cubic TiBaO$_3$, element: O by r2SCAN => E$_f$(V_O) at the surface 4.96 eV
GaScO$_3$ [C2/m], element: O, face: (0 1 0) by r2SCAN => E$_f$(V_O) at the surface 3.32 eV
SnCrAsO$_6$ [P4$_2$nm] by r2SCAN+U => E$_f$(V_O) at the surface 2.13 eV
alpha-MoMnO$_4$ [C2/m], element: O, face: (0 0 1) by r2SCAN+U => E$_f$(V_O) at the surface 3.60 eV
Nb$_2$Mn$_3$Ca$_2$Ba$_7$O$_{20}$ [R$\bar{3}$m] by r2SCAN+U => E$_f$(V_O) at the surface 2.55 eV
SrZrO3 [Cmcm] by r2SCAN => E$_f$(V_O) at the surface 5.99 eV
Sc$_2$Ba$_2$O$_5$ [Ima2], element: O by r2SCAN => E$_f$(V_O) at the surface 4.77 eV
V$_2$MgO$_5$ [Cmcm], element: O, face: (0 1 0) by r2SCAN+U => E$_f$(V_O) at the surface 3.41 eV